DFT results

- a single Si adatom on Al(100): r2SCAN+rVV10 (remark: this method missed its lab check on barriers) hopping diffusion barrier in the easiest direction 1.000 eV, barrier for exchange with a surface atom 0.612 eV